Simulation summary

the (11-21)/[1-100] STGB of close-packed hexagonal Ti (uniaxial strain normal to the GB at 0 K (transverse lattice clamped), 36-site supercell, 5.1 Å minimum lateral extent, 13 Å between boundaries, 520 eV cutoff, strain measured from the clean bicrystal) was studied in r²SCAN (remark: a lower structure of the boundary may exist; the cell's two boundaries interact), where its distance between the Ti-Ti neighbours that the load stretches most (at the highest stress) equals 3.93 Å, its radius of the largest void, to the nearest nucleus (at the highest stress) equals 2.2 Å and its largest lateral slip between neighbouring atoms (at the highest stress) equals 0.7 Å.